Calculated properties

* Ge2SeS (R3m): r2SCAN and r2SCAN+rVV10 largest ω$_{LO}$ among the polar modes 355 1/cm
* trigonal strontium tantalum vanadium oxide (Sr$_3$Ta$_2$VO$_9$) (P$\bar{3}$m1, No. 164): r2SCAN+U total magnetic moment per atom 0.00 μB per atom
* rhombohedral strontium iron fluoride (SrFeF$_6$) (R$\bar{3}$m, No. 166): r2SCAN+U (remark: has imaginary modes; may be too low, without LO-TO splitting) maximum phonon frequency 621 1/cm
* monoclinic O8 P2 Sn1 Sr1 (C2/c, No. 15), CB electrons: r2SCAN with spin–orbit coupling highest power factor normalised by the relaxation time at room temperature 3.3 ×10¹⁰ W/(m K² s), highest power factor normalised by the relaxation time at 600 K 8.8 ×10¹⁰ W/(m K² s), highest power factor normalised by the relaxation time at 900 K 15 ×10¹⁰ W/(m K² s)